Calculated properties

1. ordered Sc<sub>0.75</sub>Al<sub>0.25</sub>N (space group Pm-3m): PET-OMAD-S (machine-learned potential) energy of mixing from ScN and AlN in the Fm-3m structure 126.3 meV/atom